Calculations on Rb2CeYS4 [P2/m] with r²SCAN+rVV10 yield a saturation magnetisation μ_0M_s of 0.051 T.